With r2SCAN with semicore states, we obtain for an O atom (bonded to 2 Ga and 1 Zn at 1.83 to 1.97 Å) in low-density a-InGaZnO4 (ρ = 5.24 g/cm³) (quenched, defect-free, sample ID 2) (remark: such values missed their lab check; a learned potential made the glass) a ¹⁷O QCC (C_Q) of 5.67 MHz.